C36H30Ge2O2 (No. 2) by r²SCAN+rVV10 -> energy above hull 232 meV/atom, cohesive energy 5.15 eV/atom, density 1.46 g/cm³
CuLiRb2H4 (No. 70) by r2SCAN meta-GGA -> field gradient Vzz (Rb) -4.83 ×10²¹ V/m², field gradient's asymmetry (Rb) 0.90, quadrupole coupling size (Rb) 15.6 MHz, highest NQR line (Rb) 8.79 MHz, field gradient Vzz (Li) -0.26 ×10²¹ V/m², field gradient's asymmetry (Li) 0.07